1. orthorhombic ordered NbAs₀.₂₅P₀.₇₅ (Pmm2, orthorhombic), V_Nb× (site 6 of 6), pure-element reservoirs, 32-atom supercell: AM05 (remark: doubtful: it includes the strain energy of another functional's geometry) defect formation energy 4.82 eV
2. monoclinic intermetallic Ca₃Ni₆Cu₂Al (C2/m, monoclinic), V_Cu×, pure-element reservoirs, 36-atom supercell: HSE06 (remark: doubtful: it includes the strain energy of another functional's geometry) defect formation energy 0.97 eV
3. tetragonal ordered LaGa₀.₈Al₀.₂ (P4/mmm, tetragonal), Ga_Al×, pure-element reservoirs, 40-atom supercell: MACE-MPA-0 (machine-learned potential) defect formation energy -0.42 eV
4. SrPd2In (P63/mmc), neutral Sr vacancy, 32-atom cell, from the pure elements: r2SCAN (remark: doubtful) defect formation energy 3.52 eV
5. cubic Ba₂YHfO₆ (barium yttrium hafnium oxide) (Fm3̄m, cubic), V_O×, pure-element reservoirs, 40-atom supercell: r2SCAN+rVV10 defect formation energy -0.02 eV
6. monoclinic intermetallic Pt₅Pd₇ (Cm, monoclinic), V_Pt× (site 1 of 5), 36-atom simulation cell, Pd-rich chemical potentials: PBEsol defect formation energy 1.13 eV
7. In6Ga2P3As5 (P1), neutral As vacancy (site 2 of 5), 32-atom cell, from the pure elements: PET-OMat-S (machine-learned potential) defect formation energy 1.99 eV
8. Y5CS5 (P-1), neutral Y vacancy (site 2 of 3), 33-atom cell, from the pure elements: MACE-MPA-0 (machine-learned potential) defect formation energy 3.87 eV
9. trigonal Sr₂NiCu₃Si₂ (strontium nickel copper silicide) (P3m1, trigonal), Bᵢ×, pure-element reservoirs, 32-atom supercell: PET-MAD-S 1.6 (machine-learned potential) defect formation energy 1.40 eV
10. tetragonal Ga₂SbBi (P4̄m2, tetragonal), V_Bi×, pure-element reservoirs, 32-atom supercell: PBEsol (remark: doubtful) defect formation energy 1.98 eV
11. orthorhombic intermetallic Au₅Ag₄In₂ (Pbam, orthorhombic), V_Au× (next to 8 Ag and 4 Au), pure-element reservoirs, 44-atom supercell: HSE06 (remark: doubtful: it includes the strain energy of another functional's geometry) defect formation energy 0.66 eV
12. NbO-type MoN, V_N×, 24-atom simulation cell, Mo-rich chemical potentials: MACE-MPA-0 (machine-learned potential) defect formation energy 0.22 eV
13. monoclinic SnMoSe₄ (tin molybdenum selenide) (Cm, monoclinic), V_Mo×, pure-element reservoirs, 36-atom supercell: PET-OMat-S (machine-learned potential) (remark: doubtful: it includes the strain energy of another functional's geometry) defect formation energy 2.67 eV
14. trigonal Nb₆Mn₃O₁₁ (niobium manganese oxide) (P3̄m1, trigonal), V_Nb×, pure-element reservoirs, 40-atom supercell: HSE06 (remark: not the ground state; doubtful: it includes the strain energy of another functional's geometry) defect formation energy 3.78 eV
15. orthorhombic intermetallic Ag₃In₅ (Pmm2, orthorhombic), V_In× (site 3 of 5), 32-atom simulation cell, In-rich chemical potentials: PET-OMat-S (machine-learned potential) (remark: doubtful: it relaxed to a cell whose proportions differ from the given one's by over 8%) defect formation energy 0.23 eV
16. Ba3RuCu2O9 (P-3m1), neutral Ba vacancy (site 1 of 2), 30-atom cell, from the pure elements: WC (remark: doubtful: it includes the strain energy of another functional's geometry) defect formation energy 9.38 eV